| compound | symmetry | method | N(E) within ~0.4 eV of E_F [states/eV per atom] |
|---|---|---|---|
| Ta₂Nb₉ | C2/m | rev-vdW-DF2 | 1.418 |